Computed values

cubic sodium selenoantimonate by HSE06@PBE => calculated smallest direct gap 1.791 eV
NaAu3ZrTe4 in P-42m, -3.6% biaxial strain in the (100) plane, other dimensions held by hybrid DFT (HSE06) => calculated smallest direct gap 1.535 eV, hole mass (harmonic mean over directions) 0.515 m_e, energy relative to the unstrained cell 26.29 meV/atom, mean in-plane stress, positive in tension -4.211 GPa